First-principles data

1. monoclinic Ba2Ga2SiO7 (100) in P2_1, No. 4, half a plane of Ba termination above O, from the bulk band edges: HSE06 EA -1.5 eV
2. monoclinic RbV3O8 (001) in P2_1/m, No. 11, Rb termination above 2 O, from the bulk band edges: HSE06 EA 3.3 eV
3. triclinic LiMgInMo3O12 (010) in P-1, No. 2, O termination above 2 O and Mo, from the bulk band edges: r2SCAN EA 5.1 eV
4. trigonal BiTiSbO6 (0001) in P-31c, No. 163, half a plane of Bi termination above 3 O, from the bulk band edges: HSE06 EA 2.7 eV
5. marcasite-type RuSb2 (010) in Pnnm, No. 58, Sb termination above Ru, from the bulk band edges: r2SCAN EA 4.9 eV
6. brannerite-type CuV2O6 (111) in C2/m, No. 12, O termination above 2 O, from the bulk band edges: HSE06 EA 5.3 eV
7. tetragonal Cu2GaAlSe4 (103) in I-42m, No. 121, half a plane of Cu termination above Se and Ga, from the bulk band edges: r2SCAN EA 4.3 eV
8. monoclinic Ba2MnO3 (010) in C2/c, No. 15, half a plane of Mn4O2 termination above 2 O, from the bulk band edges: r²SCAN+U EA 0.5 eV
9. triclinic C14H28CoN2O12 (101) in P-1, No. 2, H2N (out of H5NO2) termination above 2 C (out of C2O), 2 C (out of C2H), 2 H (out of 3 H) and C, from the bulk band edges: r²SCAN+U+rVV10 EA 3.5 eV
10. cubic MnV4Se8 (111) in F-43m, No. 216, V termination above 3 Se, from the bulk band edges: r2SCAN EA 4.0 eV
11. cubic Bi4Ge3O12 (110) in I-43d, No. 220, O termination above half a plane of Bi, O and Ge, from the bulk band edges: r2SCAN EA 2.6 eV
12. thortveitite-type Sc2Ge2O7 (010) in C2/m, No. 12, Sc termination above 2 O, from the bulk band edges: r2SCAN EA 2.3 eV